DFT results

At the RPBE ΔSCF on r²SCAN+rVV10 geometries level, a Cl atom (bonded to 3 Rh of the surface) of reacted NbCl5 (split into Cl4Nb (on Rh) and Cl (on Rh)) on bare (111)-oriented rhodium surface (at a coverage of 1.01/nm²) (remark: not checked against measurements; other products may be lower) shows a ΔE_B(Cl 2p3/2) vs. the mean for inequivalent Nb-bound Cl in NbCl5(g) after adding the work function Φ of the adsorbate-free surface of -2.09 eV. According to r²SCAN ΔSCF on r²SCAN+rVV10 geometries, an In atom (bonded to 3 N, and to 2 O of the surface) of intact adsorbed In(NMe2)3 on bare amorphous InGaZnO4 substrate (at a coverage of 0.86/nm²) (remark: not checked against measurements; one small patch, and a learned potential made the glass) has a core-level In 3d5/2 binding-energy shift (relative to In bonded to 3 N in gaseous In(NMe2)3) of 0.60 eV, an initial-state part of the In 3d5/2 shift (relative to In bonded to 3 N in gaseous In(NMe2)3) of 1.65 eV and a final-state (screening) part of the In 3d5/2 shift (relative to In bonded to 3 N in gaseous In(NMe2)3) of -1.05 eV.